Computed values

monoclinic (P21/c) Hf0.5Zr0.5O2 with Al on 3.12% of the cation sites, Ga on 3.12% of the cation sites and compensating vacancies on 1.56% of the O sites, stress-free, one quasi-random Hf15Zr15AlGaO63 cell
functional: r2SCAN+rVV10
Al effective coordination number: 5.6
mean Al bond length: 1.952 Å
Hf effective coordination number: 6.6
mean Hf bond length: 2.123 Å
Zr effective coordination number: 6.5
mean Zr bond length: 2.129 Å

wurtzite-structure AlN containing 8.33 at.% zinc and 8.33 at.% titanium relative to total cations, (0001) film at -2% biaxial strain, one quasi-random Al40Zn4Ti4N48 cell
functional: r2SCAN+rVV10
Al effective coordination number: 4.0
mean Al bond length: 1.871 Å
Zn effective coordination number: 4.0
mean Zn bond length: 2.003 Å
Ti effective coordination number: 4.0
mean Ti bond length: 1.907 Å

w-Al0.75Sc0.25N:(Mg,O) with Mg substituting 2.08% of cations and O substituting 2.08% of anions, stress-free, one quasi-random Al35Sc12MgN47O cell
functional: r2SCAN+rVV10
Al effective coordination number: 4.0
mean Al bond length: 1.901 Å
Sc effective coordination number: 4.0
mean Sc bond length: 2.071 Å
Mg effective coordination number: 4.0
mean Mg bond length: 2.035 Å

Al0.83Sc0.17N (wurtzite), La content 16.7% of cation sites, stress-free, one quasi-random Al32Sc8La8N48 cell
functional: r2SCAN+rVV10
Al effective coordination number: 3.9
mean Al bond length: 1.920 Å
La effective coordination number: 4.0
mean La bond length: 2.335 Å
Sc effective coordination number: 4.0
mean Sc bond length: 2.101 Å

Hf0.5Zr0.5O2 in the tetragonal P42/nmc phase with 6.25% aluminum and 3.12% tungsten substitution on the cation sublattice, stress-free, one quasi-random Zr15Hf14Al2WO64 cell
functional: r2SCAN+rVV10
remark: the tetragonal cell is distorted, and is tetragonal only on average
Al effective coordination number: 4.0
mean Al bond length: 1.807 Å
Hf effective coordination number: 6.4
mean Hf bond length: 2.124 Å
Zr effective coordination number: 6.4
mean Zr bond length: 2.133 Å

zinc blende AlN doped with 8.33% Ga on the cation sites, stress-free, one quasi-random Al44Ga4N48 cell
functional: r2SCAN+rVV10
Al effective coordination number: 4.0
mean Al bond length: 1.890 Å
Ga effective coordination number: 4.0
mean Ga bond length: 1.944 Å
N effective coordination number: 4.0
mean N bond length: 1.894 Å

wurtzite Al0.67Sc0.33N with Ca on 12.5% of the cation sites and compensating vacancies on 4.17% of the N sites, stress-free, one quasi-random Al26Sc16Ca6N46 cell
functional: r2SCAN+rVV10
Al effective coordination number: 3.8
mean Al bond length: 1.903 Å
Sc effective coordination number: 4.1
mean Sc bond length: 2.104 Å
Ca effective coordination number: 3.6
mean Ca bond length: 2.303 Å

wurtzite-structure AlN containing 16.7 at.% beryllium and 16.7 at.% zirconium relative to total cations, stress-free, one quasi-random Al32Be8Zr8N48 cell
functional: r2SCAN+rVV10
Al effective coordination number: 4.0
mean Al bond length: 1.895 Å
Be effective coordination number: 3.6
mean Be bond length: 1.809 Å
Zr effective coordination number: 4.0
mean Zr bond length: 2.061 Å

scandium-doped AlN, hexagonal BN-like polymorph with planarity enforced, 25% cation-site doping, stress-free, one quasi-random Al36Sc12N48 cell
functional: r2SCAN+rVV10
Al effective coordination number: 4.6
mean Al bond length: 1.967 Å
Sc effective coordination number: 4.9
mean Sc bond length: 2.103 Å
N effective coordination number: 4.6
mean N bond length: 1.995 Å

rock salt AlN with Ca on 25% of the cation sites and V on 12.5% of the cation sites, stress-free, one quasi-random Al30Ca12V6N48 cell
functional: r2SCAN+rVV10
Al effective coordination number: 4.6
mean Al bond length: 1.996 Å
V effective coordination number: 3.8
mean V bond length: 1.853 Å
Ca effective coordination number: 5.5
mean Ca bond length: 2.348 Å

Ruddlesden-Popper Sr2TiO4 with 2 Al for Ti and 1 O vacancy in 4 formula units, lowest arrangement found, stress-free, space group Cmmm
functional: r2SCAN+rVV10
remark: not checked against measurements
effective coordination number (ECoN) of Al: 4.8
maximum displacement of aluminum atoms from their ideal sites: 0.17 Å
mean titanium–ligand distance: 1.944 Å
smallest nearest-neighbor distance around Ti: 1.911 Å
effective coordination number (ECoN) of Ti: 6
maximum displacement of titanium atoms from their ideal sites: 0.02 Å

layered hexagonal (held flat) Al0.75Sc0.25N with Ga on 16.7% of the cation sites, clamped to the wurtzite phase's (0001) plane at +2% biaxial strain, one quasi-random Al28Sc12Ga8N48 cell
functional: r2SCAN+rVV10
Al effective coordination number: 3.8
mean Al bond length: 1.896 Å
Ga effective coordination number: 3.7
mean Ga bond length: 1.922 Å
Sc effective coordination number: 4.6
mean Sc bond length: 2.069 Å

layered hexagonal (held flat) AlN with Ca on 25% of the cation sites and Zr on 25% of the cation sites, stress-free, one quasi-random Al24Ca12Zr12N48 cell
functional: r2SCAN+rVV10
Al effective coordination number: 4.1
mean Al bond length: 1.977 Å
Ca effective coordination number: 4.7
mean Ca bond length: 2.310 Å
Zr effective coordination number: 4.5
mean Zr bond length: 2.121 Å

rock salt Al0.67Sc0.33N with compensating vacancies on 2.08% of the cation sites and compensating vacancies on 2.08% of the N sites, stress-free, one quasi-random Al31Sc16N47 cell
functional: r2SCAN+rVV10
Al effective coordination number: 5.5
mean Al bond length: 2.050 Å
Sc effective coordination number: 5.8
mean Sc bond length: 2.166 Å
N effective coordination number: 5.6
mean N bond length: 2.085 Å

layered hexagonal (held flat) Al0.67Sc0.33N with Ca on 2.08% of the cation sites and O on 2.08% of the anion sites, stress-free, one quasi-random Al31Sc16CaN47O cell
functional: r2SCAN+rVV10
Al effective coordination number: 4.5
mean Al bond length: 1.976 Å
Sc effective coordination number: 4.8
mean Sc bond length: 2.110 Å
Ca effective coordination number: 4.9
mean Ca bond length: 2.242 Å

wurtzite AlN with Mg on 25% of the cation sites and Ge on 25% of the cation sites, stress-free, one quasi-random Al24Mg12Ge12N48 cell
functional: r2SCAN+rVV10
Al effective coordination number: 3.9
mean Al bond length: 1.891 Å
Mg effective coordination number: 3.9
mean Mg bond length: 2.042 Å
Ge effective coordination number: 3.8
mean Ge bond length: 1.867 Å

layered hexagonal (held flat) AlN with Sc on 8.33% of the cation sites, clamped to the wurtzite phase's (0001) plane at +1% biaxial strain, one quasi-random Al44Sc4N48 cell
functional: r2SCAN+rVV10
Al effective coordination number: 3.8
mean Al bond length: 1.857 Å
Sc effective coordination number: 4.5
mean Sc bond length: 2.031 Å
N effective coordination number: 3.8
mean N bond length: 1.867 Å

planar-constrained hexagonal h-Al0.67Sc0.33N doped with Hf on 12.5% of cation sites and charge-balanced by 4.17% cation vacancies, stress-free, one quasi-random Al24Sc16Hf6N48 cell
functional: r2SCAN+rVV10
Al effective coordination number: 4.3
mean Al bond length: 1.973 Å
Sc effective coordination number: 4.7
mean Sc bond length: 2.122 Å
Hf effective coordination number: 4.8
mean Hf bond length: 2.093 Å

zinc blende AlN doped with 25% Er on the cation sites, stress-free, one quasi-random Al36Er12N48 cell
functional: r2SCAN+rVV10
Al effective coordination number: 4.0
mean Al bond length: 1.915 Å
Er effective coordination number: 4.0
mean Er bond length: 2.192 Å
N effective coordination number: 3.6
mean N bond length: 1.944 Å

Al0.75Sc0.25N (wurtzite), Ga content 33.3% of cation sites, stress-free, one quasi-random Al20Ga16Sc12N48 cell
functional: r2SCAN+rVV10
Al effective coordination number: 4.0
mean Al bond length: 1.901 Å
Ga effective coordination number: 4.0
mean Ga bond length: 1.956 Å
Sc effective coordination number: 4.0
mean Sc bond length: 2.073 Å

AlN (wurtzite), Lu content 4.17% of cation sites, stress-free, one quasi-random Al46Lu2N48 cell
functional: r2SCAN+rVV10
Al effective coordination number: 4.0
mean Al bond length: 1.893 Å
Lu effective coordination number: 4.0
mean Lu bond length: 2.127 Å
N effective coordination number: 3.9
mean N bond length: 1.897 Å

wurtzite-structure AlN containing 12.5 at.% beryllium and 12.5 at.% tin relative to total cations, stress-free, one quasi-random Al36Be6Sn6N48 cell
functional: r2SCAN+rVV10
Al effective coordination number: 4.0
mean Al bond length: 1.891 Å
Sn effective coordination number: 4.0
mean Sn bond length: 2.034 Å
Be effective coordination number: 3.9
mean Be bond length: 1.829 Å

polar orthorhombic (Pca21) Hf0.5Zr0.5O2 with Al on 12.5% of the cation sites and Ta on 12.5% of the cation sites, stress-free, one quasi-random Hf12Zr12Al4Ta4O64 cell
functional: r2SCAN+rVV10
Al effective coordination number: 5.4
mean Al bond length: 1.931 Å
Hf effective coordination number: 6.4
mean Hf bond length: 2.112 Å
Zr effective coordination number: 6.3
mean Zr bond length: 2.123 Å

Zn-Si codoped zincblende AlN with 25% and 25% of the cations replaced, respectively, stress-free, one quasi-random Al24Zn12Si12N48 cell
functional: r2SCAN+rVV10
Al effective coordination number: 3.9
mean Al bond length: 1.879 Å
Si effective coordination number: 3.9
mean Si bond length: 1.764 Å
Zn effective coordination number: 3.9
mean Zn bond length: 1.999 Å